DFT results

Formula & Symmetry & Theory & Remark & Excess enthalpy over a mechanical mixture of Pm GaIn3P3As and Pm GaIn3Sb3As [meV atom⁻¹] \\
\hline
GaIn3SbP2As & Cm & vdW-DF & doubtful: it includes the strain energy of another functional's geometry & 29.02 \\
GaIn3Sb2PAs & Pm, No. 6 & HSE06 & doubtful: it includes the strain energy of another functional's geometry & 29.38 \\